DFT results

1. tetragonal Ag<sub>3</sub>BiO<sub>3</sub> (space group I4<sub>1</sub>), Ag<sub>Bi</sub>, on the 8b lattice site at 0.1, 0.78, 0.63: HSE06 (remark: further charges may be stable) acceptor ionization energy (−/0) 0.18 eV, trap depth E<sub>c</sub> − E<sub>t</sub> (−/0) 2.44 eV, trap level E<sub>t</sub> − E<sub>v</sub> (2−/−) 0.93 eV, trap depth E<sub>c</sub> − E<sub>t</sub> (2−/−) 1.69 eV